ordered Sc0.5In0.5N [C2/m] by r²SCAN => shortest distance from N to its first shell of neighbours 2.247 Å, longest distance from N to its first shell of neighbours 2.347 Å
ordered Ga0.25Al0.75N [C2/m] by r²SCAN => shortest distance from N to its first shell of neighbours 2.014 Å, longest distance from N to its first shell of neighbours 2.078 Å
manganese iron zinc nitride MnFe2ZnN [P4/mmm], biaxial ε_∥ = +1%, (110) plane by r²SCAN (remark: doubtful: two programs disagree under PBEsol) => shortest distance from N to its first shell of neighbours 1.888 Å, longest distance from N to its first shell of neighbours 2.029 Å
AlBN2 [Cm] by r²SCAN+rVV10 => shortest distance from N to its first shell of neighbours 1.496 Å, longest distance from N to its first shell of neighbours 1.509 Å